{"formula": "BiRhSm", "sg": "Pnma", "xc": "r2SCAN meta-GGA", "remark": "metallic, and in good metals electrons carry most of the heat", "carrier thermal conductivity at room temperature according to the Wiedemann–Franz law [W/m·K]": 11, "Pugh ratio (K/G)": 3.10, "P-wave velocity VP [km/s]": 3.65, "shear-wave speed cs [km/s]": 1.73, "average sound velocity [km/s]": 1.95, "θD [K]": 204, "amorphous limit of the lattice thermal conductivity [W/m·K]": 0.49}
{"formula": "InPd₅Se", "sg": "P4/mmm", "xc": "r2SCAN meta-GGA", "remark": "metallic, and in good metals electrons carry most of the heat", "carrier thermal conductivity at room temperature according to the Wiedemann–Franz law [W/m·K]": 23, "Pugh ratio (K/G)": 3.54, "P-wave velocity VP [km/s]": 4.38, "shear-wave speed cs [km/s]": 1.98, "average sound velocity [km/s]": 2.23, "θD [K]": 261, "amorphous limit of the lattice thermal conductivity [W/m·K]": 0.71}
{"formula": "B2 GaNi", "sg": "Pm3̄m", "xc": "r2SCAN meta-GGA", "remark": "metallic, and in good metals electrons carry most of the heat", "carrier thermal conductivity at room temperature according to the Wiedemann–Franz law [W/m·K]": 72, "Pugh ratio (K/G)": 3.52, "P-wave velocity VP [km/s]": 5.23, "shear-wave speed cs [km/s]": 2.38, "average sound velocity [km/s]": 2.68, "θD [K]": 349, "amorphous limit of the lattice thermal conductivity [W/m·K]": 1.1}
{"formula": "V₂SiC", "sg": "P6₃/mmc", "xc": "r2SCAN meta-GGA", "remark": "metallic, and in good metals electrons carry most of the heat", "carrier thermal conductivity at room temperature according to the Wiedemann–Franz law [W/m·K]": 33, "Pugh ratio (K/G)": 1.67, "P-wave velocity VP [km/s]": 8.67, "shear-wave speed cs [km/s]": 5.01, "average sound velocity [km/s]": 5.56, "θD [K]": 740, "amorphous limit of the lattice thermal conductivity [W/m·K]": 2.1}
{"formula": "Ga₃Rh₂Ca₃", "sg": "Pnma", "xc": "r2SCAN meta-GGA", "remark": "metallic, and in good metals electrons carry most of the heat", "electronic contribution to the thermal conductivity (WF law, PBEsol, 300 K) [W/m·K]": 5.5, "Pugh ratio (K/G)": 2.85, "P-wave velocity VP [km/s]": 4.34, "shear-wave speed cs [km/s]": 2.12, "average sound velocity [km/s]": 2.38, "θD [K]": 254, "amorphous limit of the lattice thermal conductivity [W/m·K]": 0.61}
{"formula": "CuWTi", "sg": "P4/nmm", "xc": "r2SCAN meta-GGA", "remark": "metallic, and in good metals electrons carry most of the heat", "carrier thermal conductivity at room temperature according to the Wiedemann–Franz law [W/m·K]": 52, "Pugh ratio (K/G)": 2.15, "P-wave velocity VP [km/s]": 5.29, "shear-wave speed cs [km/s]": 2.84, "average sound velocity [km/s]": 3.17, "θD [K]": 386, "amorphous limit of the lattice thermal conductivity [W/m·K]": 1.0}
{"formula": "Zn₂YLaGe₂", "sg": "P6₃/mmc", "xc": "r2SCAN meta-GGA", "remark": "metallic, and in good metals electrons carry most of the heat", "carrier thermal conductivity at room temperature according to the Wiedemann–Franz law [W/m·K]": 20, "Pugh ratio (K/G)": 1.39, "P-wave velocity VP [km/s]": 4.93, "shear-wave speed cs [km/s]": 2.99, "average sound velocity [km/s]": 3.31, "θD [K]": 354, "amorphous limit of the lattice thermal conductivity [W/m·K]": 0.78}
{"formula": "AuSb2", "sg": "Pa-3", "experiment": "Debye temperature 152 K (from 197Au recoil-free fraction, Mössbauer recoil-free fraction)", "xc": "r2SCAN meta-GGA", "remark": "metallic, and in good metals electrons carry most of the heat", "carrier thermal conductivity at room temperature according to the Wiedemann–Franz law [W/m·K]": 37, "Pugh ratio (K/G)": 2.75, "P-wave velocity VP [km/s]": 3.55, "shear-wave speed cs [km/s]": 1.76, "average sound velocity [km/s]": 1.97, "θD [K]": 200, "amorphous limit of the lattice thermal conductivity [W/m·K]": 0.45}